Calculated properties

Task: estimate the CAM-B3LYP result for K2SCl6 in No. 12.
Answer: calculated max. energy gap near EF 5.316 eV and calculated occupied-unoccupied gap 5.316 eV

Task: estimate the GGA-PBEsol result for a neutral Be self-interstitial in BeZnSe2 in No. 115 (32 atoms/cell).
Answer: calculated max. energy gap near EF 1.003 eV and calculated occupied-unoccupied gap 0.581 eV

Q: What does HSE give for a neutral vacant N site in ZnHfN2 in No. 122 (32 atoms/cell)?
A: The calculated max. energy gap near EF is 1.315 eV, the calculated occupied-unoccupied gap is 0.491 eV, the total magnetization of the cell is 1 μB and the max. atomic spin moment ms is 0.051 μB.

Q: What does HSE give for a neutral vacant P site (site 1 of 5) in In5GaP5As in No. 25 (24 atoms/cell)?
A: The calculated max. energy gap near EF is 0.741 eV and the calculated occupied-unoccupied gap is 0.000 eV.

Task: estimate the WC result for a substitutional Cu impurity at the Ti site (site 1 of 2) in h-BaTiO3 (1 out of 6) (remark: doubtful: the moment doesn't fit the electron count, so bands are partly filled on this k-mesh).
Answer: calculated max. energy gap near EF 1.605 eV and calculated occupied-unoccupied gap 0.000 eV
In the lab, undoped BaTiO3 (phase not stated) shows a band gap of 3.41 eV (polycrystal, thermal gap extrapolated to 0 K from high-temperature redox enthalpies, high-temperature equilibrium conductivity).

Task: estimate the r²SCAN+D3(BJ) result for P substituting for O in O1-NiO2 in P-3m1 (1 in 18).
Answer: calculated max. energy gap near EF 0.477 eV and calculated occupied-unoccupied gap 0.000 eV

Task: estimate the r²SCAN+rVV10 result for stannite Cu2CdGeSe4 in I-42m.
Answer: calculated max. energy gap near EF 0.226 eV and calculated occupied-unoccupied gap 0.134 eV
As measured, it has a band gap of 1.2 eV (α, stannite type).

Q: What does GW (G0W0@HSE06) give for MgZnGa4O8 in R3m?
A: The calculated max. energy gap near EF is 4.942 eV and the calculated occupied-unoccupied gap is 4.942 eV.
Experiment gives Zn0.5Mg0.5Ga2O4 (alloy, spinel, Fd-3m) an optical gap of 4.75 eV (single crystal, optical absorption).

Q: What does HSE give for a substitutional P impurity at the Si site (site 4 of 5) in SnGe2Si5 in No. 1 (1 out of 30)?
A: The calculated max. energy gap near EF is 0.661 eV and the calculated occupied-unoccupied gap is 0.000 eV.

Task: estimate the GGA-PBEsol result for a substitutional S impurity at the O site (4-fold site) in LiScSi2O6 in No. 15 (1 out of 24).
Answer: calculated max. energy gap near EF 4.101 eV and calculated occupied-unoccupied gap 4.101 eV

Task: estimate the r²SCAN result for a neutral N vacancy (site 3 of 7) in Ga6AlN7 in Cm (28-atom cell) (remark: doubtful).
Answer: calculated max. energy gap near EF 2.035 eV

Q: What does HSE give for neutral H at an interstitial site in SrCaCu2F8 in No. 82 (24 atoms/cell) (remark: doubtful)?
A: The calculated max. energy gap near EF is 2.241 eV.

Q: What does HSE give for Cd5Zn5S8Se2 in Cm?
A: The calculated max. energy gap near EF is 2.216 eV and the calculated occupied-unoccupied gap is 2.216 eV.

Task: estimate the HSE result for a neutral Hg-on-I antisite (site 4 of 5) in AgHg2I5 in No. 1 (32 atoms/cell).
Answer: calculated max. energy gap near EF 1.334 eV and calculated occupied-unoccupied gap 0.000 eV

Q: What does r²SCAN+rVV10 give for HfGeO4 in I41/a?
A: The calculated max. energy gap near EF is 5.003 eV and the calculated occupied-unoccupied gap is 5.003 eV.

Q: What does optB88-vdW give for a substitutional Sn impurity at the Mg site in Mg2C3 in No. 12 (1 out of 24)?
A: The calculated max. energy gap near EF is 1.288 eV and the calculated occupied-unoccupied gap is 1.288 eV.

Task: estimate the HSE result for In3Al3P2As4 in No. 21.
Answer: calculated max. energy gap near EF 1.918 eV and calculated occupied-unoccupied gap 1.918 eV

Task: estimate the HISS result for a neutral S self-interstitial in In2SeS in No. 186 (48 atoms/cell).
Answer: calculated max. energy gap near EF 1.799 eV and calculated occupied-unoccupied gap 1.799 eV

Task: estimate the TASK result for a neutral vacant Cs site in Cs2BaI4 in No. 12 (28 atoms/cell) (remark: doubtful: the moment doesn't fit the electron count, so bands are partly filled on this k-mesh).
Answer: calculated max. energy gap near EF 5.410 eV and calculated occupied-unoccupied gap 0.000 eV

Task: estimate the DFT-LDA result for CdHg3Zn4Te8 in No. 25.
Answer: calculated max. energy gap near EF 0.312 eV and calculated occupied-unoccupied gap 0.312 eV

Task: estimate the HSE result for neutral Ne at an interstitial site in CaInVF6 in No. 149 (27 atoms/cell) (remark: doubtful).
Answer: calculated max. energy gap near EF 3.237 eV

Q: What does HISS give for MgAg2GeO4 in No. 82?
A: The calculated max. energy gap near EF is 2.869 eV and the calculated occupied-unoccupied gap is 2.869 eV.

Task: estimate the DD-RSH-CAM result for CuAsO4 in No. 82 (remark: doubtful).
Answer: calculated max. energy gap near EF 3.575 eV

Q: What does HSE give for a substitutional Ru impurity at the Sc site in Sc4C3 in No. 220 (1 out of 16)?
A: The calculated max. energy gap near EF is 0.859 eV and the calculated occupied-unoccupied gap is 0.000 eV.